## Fe2IrZn [#123]
AM05 results
D(E) averaged from about 0.2 eV below to about 0.2 eV above EF: 0.652 states/eV per atom
Fermi-surface average of vF: 3.941 10⁵ m/s
spin polarization near the Fermi level: -28.65 %
max. atomic spin moment ms: 2.741 μ_B

## CuGeSbTe [#160], under +1.2% shear between [0001] and [11-20]
DFT (PBEsol) results
D(E) averaged from about 0.2 eV below to about 0.2 eV above EF: 0.205 states/eV per atom
Fermi-surface average of vF: 5.230 10⁵ m/s
strain-induced change in total energy: 0.260 meV/atom
shear stress component: 0.260 GPa

## Ir2RhCu [#25], using the Ir2RhPt cell parameters
DFT (r2SCAN) results
D(E) averaged from about 0.2 eV below to about 0.2 eV above EF: 1.079 states/eV per atom
Fermi-surface average of vF: 3.344 10⁵ m/s
directionally averaged bare plasma frequency: 5.550 eV
direction-averaged resistivity scaling figure of merit (ρ0λ): 7.412 10⁻¹⁶ Ω m²

## NdInOSe2 [#129]
DFT (r2SCAN) results
D(E) averaged from about 0.2 eV below to about 0.2 eV above EF: 0.877 states/eV per atom
spin polarization near the Fermi level: 99.03 %
max. atomic spin moment ms: 2.727 μ_B